Task: estimate the B2GP-PLYP-D3(BJ)//ωB97X-D3(BJ) result for the gas-phase ion-pair formation e⁻ + TiMeCl3 → TiMeCl2⁺ + Cl⁻ + e⁻ (remark: not checked against measurements).
Answer: thermochemical threshold E_th(0 K) 8.98 eV

Q: What does transition-state theory on r²SCAN+rVV10 give for an isolated Ru adatom on Ta(110) whose top layer contains Cu at a fraction of 1/4 (remark: not checked against measurements; the added element's arrangement is assumed; the prefactor is assumed, and may be tenfold off)?
A: The k_ex per path, adatom ↔ surface atom (T = 25 °C) is 320 s⁻¹, the k_ex per path, adatom ↔ surface atom (T = 100 °C) is 33000 s⁻¹, the k_ex per path, adatom ↔ surface atom (T = 250 °C) is 6.4e+06 s⁻¹ and the k_ex per path, adatom ↔ surface atom (T = 400 °C) is 1.2e+08 s⁻¹.

Task: estimate the RPBE//r²SCAN+rVV10 result for the etch step *HfF5 + *O + HF(g) + H2O(g) → *HfF5-F + *O-H + H2O(g) (HF splitting its H-F bond over HfF5 and O, with H2O as the proton's relay) on fluorinated monoclinic HfO2(-111), with 18.3 F per nm² (1.31 nm² cell) (remark: not checked against measurements; a barrierless path may exist; a higher saddle may lie on the way; other bonds change too; the saddle covers only a later part of the step; the saddle may be that of another motion; the surface is metastable, as it has a lower form).
Answer: activation barrier from the start of the path 1.58 eV, E_TS − E_separated reactants 0.68 eV and overall energy barrier, desorption included (largest energy rise from any state to any later state) 1.77 eV

Task: estimate the transition-state theory on HSE06-D3(BJ)//r²SCAN+rVV10 result for the reaction O-H* + HfCp(NMe2)3 → O-Hf(C5H5)(NMe2)2* + HNMe2 (HfCp(NMe2)3 = (cyclopentadienyl)tris(dimethylamido)hafnium) at a full inhibitor layer of 1,2,4-triazole (bound by triazole + OH* → C2H2N3* + H2O; 3.4 per nm²) on OH-terminated amorphous SiO₂ (4.1 OH nm⁻²) (1.45 nm² cell, gas at 10 Pa) (remark: not checked against measurements; from a constrained structure, not a true saddle; one patch of a glass that a learned potential made; the slab has a lower form; with estimated vibrations).
Answer: lg(k/s⁻¹) for the reaction starting from the adsorbed state, 250 °C -8.0